HSE06 on r2SCAN geometries run on amorphous In-Ga-Zn-O (In:Ga:Zn = 3:2:1), O atom (bonded to 1 In, 1 Ga and 1 Zn; 2.04 Å from the defect) at interstitial H (charge +1; as a hydroxyl; nearest metals Zn at 2.3 Å, Ga at 2.4 Å, In at 2.6 Å, Ga at 3.0 Å and In at 3.0 Å) (remark: such values missed their lab check; a learned potential made the glass) finished: ¹⁷O NMR quadrupolar coupling parameter C_Q = -4.40 MHz
LAK on r2SCAN geometries run on amorphous In-Ga-Zn-O (In:Ga:Zn = 2:3:1), O atom (bonded to 2 In and 1 Ga at 1.90 to 2.10 Å), quenched sample no. 4, free of defects (remark: such values missed their lab check; a learned potential made the glass) finished: ¹⁷O NMR quadrupolar coupling parameter C_Q = 5.78 MHz
r2SCAN meta-GGA run on am-Ga₂O₃, O atom (bonded to 3 Ga; 2.70 Å from the defect) at interstitial H (charge +1; as a hydroxyl; nearest metals Ga at 2.4 Å, Ga at 2.5 Å, Ga at 2.5 Å, Ga at 2.6 Å and Ga at 3.0 Å) (remark: such values missed their lab check; a learned potential made the glass) finished: ¹⁷O NMR quadrupolar coupling parameter C_Q = 6.56 MHz, EFG tensor asymmetry = 0.14
HSE06 on r2SCAN geometries run on amorphous In-Ga-Zn-O (In:Ga:Zn = 3:1:1), O atom (bonded to 3 In; 1.97 Å from the defect) at interstitial H (charge -1; as a hydroxyl; nearest metals Ga at 2.4 Å, Ga at 2.4 Å, In at 3.0 Å, In at 3.0 Å and Zn at 3.3 Å) (remark: such values missed their lab check; a learned potential made the glass; metals trap two of the electrons, and in HSE06 such forms are almost never as stable as charge +1; includes a lasting rearrangement of the glass) finished: ¹⁷O NMR quadrupolar coupling parameter C_Q = 4.36 MHz
r2SCAN meta-GGA run on amorphous In-Ga-Zn-O (In:Ga:Zn = 5:1:3), O atom (bonded to 2 In and 2 Zn; 4.00 Å from the defect) at interstitial H (charge -1; as H on metal; nearest metals In at 1.8 Å, In at 2.0 Å, Zn at 2.5 Å, Zn at 2.7 Å and In at 2.9 Å) (remark: such values missed their lab check; a learned potential made the glass; usually not the lowest form at this charge) finished: ¹⁷O NMR quadrupolar coupling parameter C_Q = 3.46 MHz, EFG tensor asymmetry = 0.09
LAK on r2SCAN geometries run on amorphous InGaZnO4, O atom (bonded to 1 In and 2 Ga; 2.41 Å from the defect) at an O vacancy holding one H (charge -1; as H on metal; the missing O was bonded to 2 Ga and 1 Zn; nearest metals Ga at 1.5 Å, Ga at 1.5 Å, Zn at 2.0 Å, Zn at 3.8 Å and In at 3.8 Å) (remark: such values missed their lab check; a learned potential made the glass; metals trap two of the electrons, and in HSE06 such forms are almost never as stable as charge +1) finished: ¹⁷O NMR quadrupolar coupling parameter C_Q = 6.67 MHz
LAK on r2SCAN geometries run on amorphous gallium-zinc oxide (1:5 Ga:Zn), O atom (bonded to 4 Zn; 3.08 Å from the defect) at an O vacancy holding two H (charge +2; as one H on metal and a hydroxyl; the missing O was bonded to 1 Ga and 3 Zn; nearest metals Ga at 1.7 Å, Zn at 2.1 Å, Zn at 2.1 Å, Zn at 2.3 Å and Zn at 3.4 Å) (remark: such values missed their lab check; a learned potential made the glass) finished: ¹⁷O NMR quadrupolar coupling parameter C_Q = -1.38 MHz
r2SCAN with semicore states run on amorphous gallium-zinc oxide (2:1 Ga:Zn), O atom (bonded to 2 Ga and 1 Zn at 1.85 to 2.02 Å), quenched sample no. 4, free of defects (remark: such values missed their lab check; a learned potential made the glass) finished: ¹⁷O NMR quadrupolar coupling parameter C_Q = 4.78 MHz